DFT results

Formula; Symmetry; Functional; Remark; Result
Y3Zn4Si4; Immm; r2SCAN meta-GGA; -; mean atomic volume 18 Å³ per atom
Ba3Sb2S7; C2/c; HSE06 hybrid DFT; -; theoretical band gap Eg 2.8 eV
Mo2Zr2C3; C2/m; phonons alone in r²SCAN, at 300 K; -; "r2SCAN electron mean free path at 300 K, including any spin-orbit correction 5.2 nm; phonon contribution to the electrical resistivity at 300 K 31.87 μΩ·cm"
ZnAg2SiO4; Pc; r2SCAN meta-GGA; -; "mass density 5.97 g/cm3; ΔE vs. competing phases 15 meV per atom; E_coh 4.51 eV atom⁻¹"
Be2PN3; Cmc21; DD-RSH-CAM; -; theoretical lowest direct band-to-band transition energy minus band gap in DD-RSH-CAM 0.13 eV
Pd2KSe3; R-3m; r2SCAN meta-GGA; -; mean atomic volume 26 Å³ per atom
PtRhMn6; P4/mmm; r²SCAN, for the best-conducting or the mean polarisation; above a zero of ε1 at 0.66 eV that is too damped to count; lowest plasmon energy for the electric field along the most conductive direction or averaged over directions 10.86 eV
clinopyroxene magnesium metagermanate; C2/c; Boltzmann equation in the hybrid HSE06; -; "fractional contribution of the wave-like channel to κph at T = 300 K (BTE, HSE06 force constants) 4.73 %; ratio of largest to smallest principal lattice thermal conductivity at 300 K from the phonon Boltzmann equation at the HSE06 level 1.92; smallest principal value of the HSE06 BTE lattice thermal conductivity tensor at 300 K 8.28 W/m-K; average fractional linewidth Γ/ω at T = 300 K from the HSE06 phonon BTE 1.23 %; HSE06-BTE ⟨κl⟩ at 300 K 10.87 W/m-K; isotropically averaged κph for 20 nm grains at 300 K at the HSE06 level 4.07 W/m-K"